compound & space group & method & result \\
\hline
In$_2$BiScO$_6$ & P$\bar{6}$m2 & SevenNet-l3i5 (machine-learned potential) & volume per atom 14 Å^3/atom \\
LaInOSe2 & P4/nmm & r²SCAN & E$_f$ -2.1 eV/atom \\